First-principles data

Task: estimate the HSE06 hybrid DFT result for P3O7 (Pnma).
Answer: theoretical least direct gap 6.67 eV